LDA gives MgHfNiZn (F-43m) (on the lattice of MgHfPtZn) a net magnetization of 0.00 μB per atom. GGA-PBEsol predicts that MgMnO<sub>2</sub> (P4/mmm) (remark: not the ground state) has a net magnetization of 1.14 μB per atom. r²SCAN gives V<sub>2</sub>Mn<sub>3</sub>Al (Cmmm) (+0.8% uniaxial strain along [100]) (remark: doubtful) a net magnetization of 0.68 μB per atom. PBEsol+SOC predicts that iron dinitride (Pnnm) (on the lattice of RuN2) has a net magnetization of 0.53 μB per atom. HSE predicts that ThCr2Si2-type LaCo<sub>2</sub>P<sub>2</sub> has a net magnetization of 0.36 μB per atom. In the lab, it shows a saturation moment per atom of 0.16 μB. HSE predicts that CrNiIrPt (Pmmm) has a net magnetization of 1.09 μB per atom. r²SCAN predicts that YNiSb (P6<sub>3</sub>/mmc) (on the lattice of YNiAs) has a net magnetization of 0.00 μB per atom. BLYP gives MnFeZn<sub>4</sub> (P4/mmm) (+0.8% uniaxial strain along [100]) a net magnetization of 0.86 μB per atom. HSE03 predicts that GdSnAl3 (I4mm) has a net magnetization of 1.46 μB per atom. LDA gives copper(II) hexafluorotitanate (Fm-3m) a net magnetization of 0.12 μB per atom. r²SCAN predicts that NiIr<sub>7</sub> (Fm-3m) has a net magnetization of 0.35 μB per atom. GGA-PBEsol predicts that Ti3Mg2 (R-3m) (-0.8% biaxial strain in the (0001) plane) has a net magnetization of 0.39 μB per atom.